First-principles data

PbTe in Pm-3m | GFN1-xTB (tight binding) | E − E_rocksalt 179.5 meV atom⁻¹
SrO in P63/mmc, started as P63/mmc | rigid-ion Morse (force field) | E − E_rocksalt 152.3 meV atom⁻¹